## BiSbTe3 in P2/m, Al_{Sb}, ordered phase of the alloy
r2SCAN+rVV10 results
nearest-neighbour distance dNN of Al (neighbour: Te), charge 0: 2.81 Å
magnitude of the Al displacement from its lattice site for defect charge 0: 0.17 Å